Formula & Space group & Case & Theory & Remark & Result \\
\hline
Ru$_2$Al$_3$ & I4/mmm, tetragonal & suspended 1.34 nm diameter [100]-oriented nanowire, 32 atoms per repeat, as Al19Ru13 & DFT (r2SCAN) & magnetic here, unlike the bulk, perhaps spuriously; its moments gain little, and may vanish with more k-points; another spin state competes & Fermi-level DOS per atom 0.363 states/(eV atom) \\
reactant complex of the gas-phase ligand exchange Pt(acac)2 + AlI3 → Pt(acac)I + Al(acac)I2 & - & singlet; acac: acetylacetonate & ωB97M-V//ωB97X-D3(BJ) & not checked against measurements & enthalpy at 298 K with respect to the infinitely separated reactants -120.3 kJ/mol \\
pristine Ta(110) & - & ordered monolayer of the phosphonic acid C12H11O3P (R-PO(OH)2 → RPO3H* + ½ H2, R = biphenyl-4-yl), 5.21 molecules per nm², 2 per cell & rev-vdW-DF2 & not checked against measurements; a proton has passed between the heads, so the equation gives their average form & SAM formation energy per molecule vs the unfunctionalized surface and gas-phase precursor (negative if exothermic) -3.09 eV; grafting energy per unit area from the vapour onto the ungrafted surface (negative = favourable) -16.1 eV/nm² \\
ferroelectric orthorhombic hafnium oxide & - & aluminum incorporated on the hafnium sublattice adjacent to nitrogen incorporated on the oxygen sublattice, charge -1, spin 1/2, on the O site with 3 Hf at a mean 2.10 Å, about C1 symmetry, nucleus: Hf with 6 O at 2.02 to 2.31 Å and 1 N at 2.22 Å, 2.22 Å from the atom with the most spin, mean of 2 alike & PBEsol on HSE06 geometries & the electron may be partly the host's own; the isotropic part lacks core polarization & isotropic hyperfine coupling constant of ¹⁷⁷Hf -16.3 MHz; ¹⁷⁷Hf dipolar HFC A$_{dip}$ (A∥ = A$_{iso}$ + 2A_dip) 0.64 MHz \\
diamond cubic Si & Fd-3m & Te on Si's site next to Te on Si's site, net spin 1 μB at charge +1 and 0 μB at charge 0 & hybrid DFT (HSE06) & depends on the cell's size & trap level E$_t$ − E$_v$ (0/+) 1.06 eV; donor ionization energy (0/+) 0.08 eV \\
gallium nitride (GaN) & - & arsenic incorporated on the nitrogen sublattice adjacent to phosphorus incorporated on the nitrogen sublattice, charge +1, spin 1/2, about C1 symmetry, nucleus: P with 4 Ga at 2.23 to 2.28 Å, part of the defect, 3.0 Å from the atom with the most spin & hybrid DFT (HSE06) & - & Voronoi spin population of the atom 0.252 electrons; s-orbital spin population in the atom's PAW sphere 0.011 electrons; l = 1 component of the spin population in the atom's PAW sphere 0.159 electrons; d-projected spin magnetization within the atom's PAW sphere 0.006 electrons \\
2H-WSe2 & P63/mmc & Mo on W's site next to interstitial H, 2H polytype, at the measured lattice, charge +1, atom: Se with 2 W at 2.52 Å and 1 Mo at 2.53 Å, 2.5 Å from the defect & PBEsol ΔSCF on r2SCAN geometries & such values missed their lab check, which had only other elements & ΔE$_B$(Se 3d) relative to the perfect crystal 0.35 eV \\
non-crystalline In$_2$O$_3$ & - & reaction In-O + CH3OH → In-OCH3 + H-O of one molecule with one In-O bond, at one 2.23 Å bond picked for a low transition state, with the attacked In bonded to 5 O, and the leaving O to 4 In at angles of 95°, 109° and 111° to the bond & PBE0-D3(BJ) on r2SCAN+rVV10 geometries & a learned potential made the glass; the molecule falls apart with no barrier & calculated product-state energy gap of the cell at the Gamma point 2.91 eV \\